Computed values

compound & space group & theory & formation energy referenced to the P2 phases of YTaCl$_{8}$ and YTaBr$_{8}$ [meV atom⁻¹] \\
\hline
TaYBr$_{2}$Cl$_{6}$ & P1, triclinic & PBE+D3(BJ) & 1.599 \\